Simulation summary

Within r²SCAN, B2 IrAl [Pm-3m] is found to have a R at λ = 450 nm of 41 %, a R at λ = 550 nm of 43 %, a R at λ = 633 nm of 46 % and a R at λ = 650 nm of 47 %. O<sub>4</sub>PbRb<sub>4</sub> [P-1] was studied in r²SCAN, where its ⟨V<sub>Bader</sub>⟩(Rb) equals 27.2 Å3, its ⟨V<sub>Bader</sub>⟩(Pb) equals 20.4 Å3 and its ⟨V<sub>Bader</sub>⟩(O) equals 19.8 Å3. Li<sub>3</sub>O<sub>8</sub>Sc<sub>3</sub>Tc [R-3m] was studied in r²SCAN, where its energy separation to the next valence band of the same spin equals 0.12 eV. Within r²SCAN, Au<sub>6</sub>Sn<sub>2</sub>Zn [Cmmm] is found to have an electric field gradient V<sub>zz</sub> at Zn of 7.66 ×10²¹ V/m², an electric field gradient asymmetry η at the zinc nucleus of 0.52, a Zn quadrupolar coupling constant C<sub>Q</sub> (absolute value) of 22.6 MHz, a frequency of the uppermost Zn NQR line of 6.46 MHz, an electric field gradient V<sub>zz</sub> at Sn of -6.83 ×10²¹ V/m² and an electric field gradient asymmetry η at the tin nucleus of 0.41. Within r²SCAN, Cu<sub>5</sub>Ga [R32] is found to have a ⟨V<sub>Bader</sub>⟩(Cu) of 11.8 Å3 and a ⟨V<sub>Bader</sub>⟩(Ga) of 12.6 Å3. Within r2SCAN+U, Co2Ti3Nb(PO4)6 [R3] is found to have an E<sub>f</sub> of -2.61 eV atom⁻¹. Within r²SCAN, Ga<sub>3</sub>Hf<sub>2</sub>N<sub>3</sub>V<sub>4</sub> [C2/c] is found to have a Fermi-level DOS projected onto Hf 5d orbitals (per eV per Hf atom) of 0.32, a Fermi-level DOS projected onto V 3d orbitals (per eV per V atom) of 0.89, a Fermi-level DOS projected onto Ga 4s orbitals (per eV per Ga atom) of 0.026, a Fermi-level DOS projected onto Ga 4p orbitals (per eV per Ga atom) of 0.11 and a Fermi-level DOS projected onto N 2p orbitals (per eV per N atom) of 0.073. Ge<sub>2</sub>In<sub>3</sub>PdSc<sub>3</sub> [P-62m] was studied in r²SCAN, where its per-atom electron population of the occupied In(5p) states equals 2.3, its E<sub>F</sub>-referenced center of mass of the occupied In 5p partial DOS equals -3.89 eV, its per-atom electron population of the occupied Ge(4s) states equals 1.3, its E<sub>F</sub>-referenced center of mass of the occupied Ge 4s partial DOS equals -9.30 eV, its per-atom electron population of the occupied Ge(4p) states equals 3.2 and its E<sub>F</sub>-referenced center of mass of the occupied Ge 4p partial DOS equals -3.40 eV. Cu2InBS4 [I-4] was studied in r²SCAN, where its ⟨V<sub>Bader</sub>⟩(Cu) equals 13.9 Å3, its ⟨V<sub>Bader</sub>⟩(In) equals 17.6 Å3, its ⟨V<sub>Bader</sub>⟩(B) equals 4.0 Å3 and its ⟨V<sub>Bader</sub>⟩(S) equals 22.6 Å3. Ag<sub>3</sub>Mg<sub>4</sub> [R-3] was studied in r²SCAN, where its ω<sub>p</sub> equals 7.39 eV, its square root of the mean-square Fermi velocity equals 12.0 ×10⁵ m/s, its ρλ equals 11.2 ×10⁻¹⁶ Ω m², its lowest plasma frequency ω<sub>p</sub> equals 7.36 eV, its ω<sub>p</sub>,max equals 7.40 eV and its resistivity–mean free path product along the best axis equals 11.1 ×10⁻¹⁶ Ω m². Within r²SCAN, the 99Ru Mössbauer spectrum of RhRuSnTi [F-43m] is found to have a Ru IS vs. Ru metal of -0.48 mm/s and a quadrupole coupling eQV_zz at the Ru site of 0.00 mm/s. Within r2SCAN+U shifted to the HSE06 gap, Co<sub>3</sub>La<sub>4</sub>O<sub>12</sub>Ru [P-1] is found to have a long-wavelength refractive index of 2.48, an ε<sub>inf</sub> of 6.15, a refractive index n (λ = 589 nm) of 2.65, a Δn (long-wavelength limit) of 0.046, an optical anisotropy Δn (589 nm) of 0.429 and a lowest photon energy with direct absorption coefficient α<sub>dir</sub> ≥ 1 μm⁻¹ of 1.81 eV. Within r2SCAN+rVV10, Cs2ZnGeTe4 [I-42m] is found to have an energy spacing of the two uppermost valence bands of 0.00 eV. Within r²SCAN, Ag<sub>2</sub>BiLa<sub>5</sub> [I4/mcm] is found to have a DOS at E<sub>F</sub> with SOC of 1.00 per eV per atom. Within r²SCAN, weberite-type F<sub>7</sub>GaMgNa<sub>2</sub> is found to have a m<sub>h</sub>* along a of 2.7 m₀ and a hole effective mass along the b axis of 8.3 m₀. AuCs<sub>2</sub>F<sub>6</sub>Rb [Fm-3m] was studied in r²SCAN, where its volume per atom equals 21.3 Å³/atom.